Calculated properties

Formula; Space group; Case; Functional; Result; experimental value
tetragonal lithium gallium selenide (LiGaSe2); #115; -; PBEsol+D3(BJ); "elastic stiffness constant C33 60.39 GPa; elastic stiffness constant C44 14.10 GPa; VRH Poisson's ratio 0.343; polycrystalline longitudinal sound velocity 3.901 km s⁻¹; transverse wave speed cT in a polycrystalline solid 1.909 km s⁻¹; Debye characteristic temperature from elastic data 228.3 K"; -
trigonal rubidium cesium arsenide (RbCs5As2); #156; -; GGA-PBEsol; "elastic stiffness constant C33 27.57 GPa; elastic stiffness constant C44 3.14 GPa; VRH Poisson's ratio 0.362; polycrystalline longitudinal sound velocity 1.933 km s⁻¹; transverse wave speed cT in a polycrystalline solid 0.899 km s⁻¹; Debye characteristic temperature from elastic data 84.20 K"; -
HfTiPd2Ge4; P4mm; on the lattice of HfTiNi2Ge4; GGA-PBEsol; "elastic stiffness constant C33 272.9 GPa; elastic stiffness constant C44 98.61 GPa; VRH Poisson's ratio 0.302; polycrystalline longitudinal sound velocity 5.479 km s⁻¹; transverse wave speed cT in a polycrystalline solid 2.919 km s⁻¹; Debye characteristic temperature from elastic data 395.1 K"; -
hexagonal rubidium lithium tungsten oxide (RbLiWO4); #173; in the RbLiCrO4 lattice; GGA-PBEsol; "elastic stiffness constant C33 79.37 GPa; elastic stiffness constant C44 18.23 GPa; VRH Poisson's ratio 0.396; polycrystalline longitudinal sound velocity 3.429 km s⁻¹; transverse wave speed cT in a polycrystalline solid 1.426 km s⁻¹; Debye characteristic temperature from elastic data 189.5 K"; -
hexagonal BaHOBr; #186; in the SrHOBr lattice; GGA-PBEsol; "elastic stiffness constant C33 102.5 GPa; elastic stiffness constant C44 11.56 GPa; VRH Poisson's ratio 0.408; polycrystalline longitudinal sound velocity 3.819 km s⁻¹; transverse wave speed cT in a polycrystalline solid 1.506 km s⁻¹; Debye characteristic temperature from elastic data 188.5 K"; -
MgGeTeO6; P312; -; r2SCAN meta-GGA; "elastic stiffness constant C33 174.9 GPa; elastic stiffness constant C44 61.74 GPa; VRH Poisson's ratio 0.258; polycrystalline longitudinal sound velocity 6.725 km s⁻¹; transverse wave speed cT in a polycrystalline solid 3.840 km s⁻¹; Debye characteristic temperature from elastic data 575.3 K"; -
La2Rh3Cd; R-3m; on the lattice of La2Rh3Zn; GGA-PBEsol; "elastic stiffness constant C33 299.6 GPa; elastic stiffness constant C44 44.92 GPa; VRH Poisson's ratio 0.358; polycrystalline longitudinal sound velocity 4.641 km s⁻¹; transverse wave speed cT in a polycrystalline solid 2.180 km s⁻¹; Debye characteristic temperature from elastic data 277.2 K"; -
tetragonal Ti2Cu2GeSiSb2; #115; -; HSE06 hybrid DFT; "elastic stiffness constant C33 118.1 GPa; elastic stiffness constant C44 60.62 GPa; VRH Poisson's ratio 0.281; polycrystalline longitudinal sound velocity 5.080 km s⁻¹; transverse wave speed cT in a polycrystalline solid 2.805 km s⁻¹; Debye characteristic temperature from elastic data 363.1 K"; -
tetragonal intermetallic Ti2In3; #83; -; r2SCAN meta-GGA; "elastic stiffness constant C33 147.4 GPa; elastic stiffness constant C44 70.04 GPa; VRH Poisson's ratio 0.262; polycrystalline longitudinal sound velocity 4.780 km s⁻¹; transverse wave speed cT in a polycrystalline solid 2.716 km s⁻¹; Debye characteristic temperature from elastic data 332.6 K"; -
rhombohedral Sr2TeBr2; #166; -; HSE06+D3; "elastic stiffness constant C33 16.02 GPa; elastic stiffness constant C44 5.29 GPa; VRH Poisson's ratio 0.267"; -
rutile TiO2; -; -; GGA-PBEsol; "elastic stiffness constant C33 497.3 GPa; elastic stiffness constant C44 119.1 GPa; VRH Poisson's ratio 0.291"; C33 484 GPa (rutile, single crystal, 298 K, adiabatic), C44 125 GPa (rutile, single crystal, 293 K), Poisson's ratio 0.27 (rutile, ceramic, fully dense)
tetragonal zirconium boride (Zr3B2); #127; -; HSE06 hybrid DFT; "elastic stiffness constant C33 227.6 GPa; elastic stiffness constant C44 101.0 GPa; VRH Poisson's ratio 0.276; polycrystalline longitudinal sound velocity 6.353 km s⁻¹; transverse wave speed cT in a polycrystalline solid 3.536 km s⁻¹; Debye characteristic temperature from elastic data 474.6 K"; -
Ga4C3; R-3m; on the lattice of Al4C3; GGA-PBEsol; "elastic stiffness constant C33 391.7 GPa; elastic stiffness constant C44 103.5 GPa; VRH Poisson's ratio 0.256; polycrystalline longitudinal sound velocity 7.366 km s⁻¹; transverse wave speed cT in a polycrystalline solid 4.219 km s⁻¹; Debye characteristic temperature from elastic data 618.5 K"; -
tetragonal copper niobium antimonide (CuNb2Sb3); #115; -; r2SCAN meta-GGA; "elastic stiffness constant C33 238.7 GPa; elastic stiffness constant C44 82.52 GPa; VRH Poisson's ratio 0.242; polycrystalline longitudinal sound velocity 5.236 km s⁻¹; transverse wave speed cT in a polycrystalline solid 3.055 km s⁻¹; Debye characteristic temperature from elastic data 372.7 K"; -
CsLi2I3; P-4m2; -; r2SCAN meta-GGA; "elastic stiffness constant C33 20.28 GPa; elastic stiffness constant C44 8.65 GPa; VRH Poisson's ratio 0.291; polycrystalline longitudinal sound velocity 2.490 km s⁻¹; transverse wave speed cT in a polycrystalline solid 1.351 km s⁻¹; Debye characteristic temperature from elastic data 133.3 K"; -
rhombohedral lithium scandium zirconium oxide (LiScZr2O6); #146; -; GGA-PBEsol; "elastic stiffness constant C33 204.2 GPa; elastic stiffness constant C44 75.15 GPa; VRH Poisson's ratio 0.271; polycrystalline longitudinal sound velocity 7.076 km s⁻¹; transverse wave speed cT in a polycrystalline solid 3.968 km s⁻¹; Debye characteristic temperature from elastic data 576.9 K"; -
trigonal potassium lithium iridium hydride (KLi2IrH6); #164; -; GGA-PBEsol; "elastic stiffness constant C33 75.68 GPa; elastic stiffness constant C44 1.39 GPa; VRH Poisson's ratio 0.308"; -
trigonal magnesium yttrium sulfide (MgY2S3); #164; -; r2SCAN meta-GGA; "elastic stiffness constant C33 140.2 GPa; elastic stiffness constant C44 62.05 GPa; VRH Poisson's ratio 0.267; polycrystalline longitudinal sound velocity 6.089 km s⁻¹; transverse wave speed cT in a polycrystalline solid 3.433 km s⁻¹; Debye characteristic temperature from elastic data 417.9 K"; -
tetragonal La2CdZnAs2O2; #115; -; BEEF-vdW; "elastic stiffness constant C33 82.44 GPa; elastic stiffness constant C44 21.71 GPa; VRH Poisson's ratio 0.285; polycrystalline longitudinal sound velocity 4.045 km s⁻¹; transverse wave speed cT in a polycrystalline solid 2.219 km s⁻¹; Debye characteristic temperature from elastic data 268.8 K"; -
MgCd5S3Te3; P3m1; on the lattice of MgHg5S3Te3; r2SCAN meta-GGA; "elastic stiffness constant C33 77.11 GPa; elastic stiffness constant C44 12.79 GPa; VRH Poisson's ratio 0.345; polycrystalline longitudinal sound velocity 3.638 km s⁻¹; transverse wave speed cT in a polycrystalline solid 1.771 km s⁻¹; Debye characteristic temperature from elastic data 189.9 K"; -
rhombohedral intermetallic Ta2W3Ti2; #166; -; r2SCAN meta-GGA; "elastic stiffness constant C33 312.0 GPa; elastic stiffness constant C44 59.37 GPa; VRH Poisson's ratio 0.357; polycrystalline longitudinal sound velocity 4.581 km s⁻¹; transverse wave speed cT in a polycrystalline solid 2.159 km s⁻¹; Debye characteristic temperature from elastic data 284.1 K"; -
rhombohedral yttrium selenide (Y3Se4); #166; -; rVV10; "elastic stiffness constant C33 52.18 GPa; elastic stiffness constant C44 11.29 GPa; VRH Poisson's ratio 0.293"; -
hexagonal intermetallic RhRu6Pt; #187; -; r2SCAN meta-GGA; "elastic stiffness constant C33 638.6 GPa; elastic stiffness constant C44 130.6 GPa; VRH Poisson's ratio 0.282; polycrystalline longitudinal sound velocity 6.323 km s⁻¹; transverse wave speed cT in a polycrystalline solid 3.482 km s⁻¹; Debye characteristic temperature from elastic data 482.7 K"; -
hexagonal ReSTe; #186; -; rev-vdW-DF2; "elastic stiffness constant C33 54.87 GPa; elastic stiffness constant C44 15.84 GPa; VRH Poisson's ratio 0.268"; -